DFT results

compound	case	functional	remark	result
amorphous SiO2 with 4.1 OH per nm²	reaction O-H* + Mo(C6H6)2 → O-Mo(C6H6)(C6H6·H)* at a full inhibitor layer of bis(dimethylamino)dimethylsilane (bound by SiMe2(NMe2)2 + H* → SiC4H12N* + C2H7N; 2.1 per nm²), 1.45 nm² cell	optB88-vdW//r2SCAN+rVV10	not checked against measurements; a structure isn't fully relaxed; one patch of a glass that a learned potential made; the slab has a lower form	apparent activation energy relative to the separated reactants 1.38 eV; TS energy on the inhibited surface relative to that on the uninhibited surface, each at its best site 1.80 eV; ΔE, separated reactants → adsorbed products 0.67 eV
amorphous Al$_2$O$_3$ surface bearing 7.2 OH groups per nm²	reaction [C2H2N3]* + Mo(CO)6 → [C2H2N3]Mo(CO)5* + CO at a full inhibitor layer of 1,2,4-triazole (bound by triazole + OH* → C2H2N3* + H2O; 2.7 per nm²), simulation cell cross-section 1.11 nm²	HSE06-D3(BJ)//r2SCAN+rVV10	not checked against measurements; an unconfirmed saddle; one patch of a glass that a learned potential made; the slab has a lower form	apparent activation energy relative to the separated reactants 0.92 eV; E$_{TS}$ − E$_{IS}$, with the adsorbed state as initial state (IS) 1.78 eV
bare Mo(110)	reaction Ru(EtCp)(dmpd) → C14H19Ru* + H* (by C-H scission; Ru(EtCp)(dmpd) = (2,4-dimethylpentadienyl)(ethylcyclopentadienyl)ruthenium), 1.12 nm² cell	optB88-vdW//r2SCAN+rVV10	r2SCAN+rVV10 missed its lab check on barriers; a lower path may exist	apparent activation energy relative to the separated reactants -2.56 eV
a-SiCN:H with 39 at.% H (modeled as Si$_{36}$N$_{22}$C$_{28}$H$_{54}$)	reaction Si-N + H2 → Si-H + H-N of one molecule with one Si-N bond, averaged over 3 representative bonds	rev-vdW-DF2 on r2SCAN+rVV10 geometries	barely checked against measurements; the glass is a bond-switching model; probably about 0.2 eV too low, to judge by coupled cluster on molecules; at some sites a higher saddle may lie on the way	barrier height ΔE‡ relative to the infinitely separated molecule and glass 2.31 eV; activation barrier ΔE‡ referenced to the molecule's most stable precursor state at the bond 2.38 eV